Simulation summary

According to GGA-PBEsol, a film, in (110) orientation, of Pt2CdZn (about 8 Å thick, with Li for the outermost Cd) has a work function Φ of 4.43 eV. According to GGA-PBEsol, Ga3Sc2AlN6 (P31m, trigonal) has a formation energy from the elements of -1.12 eV atom⁻¹. According to GGA-PBE, BaZrAl4SiGe3 (Pm) has a ΔH_mix relative to BaZrAl4Ge4 (P2/m) and BaZrAl4Si4 (P2/m) of 3.934 meV atom⁻¹. At the LDA level, the Sb(Ge) defect (site 1 of 3) in Ge3Si3N8 (Cc, monoclinic) (1 in 6) (remark: doubtful: it includes the strain energy of another functional's geometry) shows a ΔE_sub of 4.11 eV.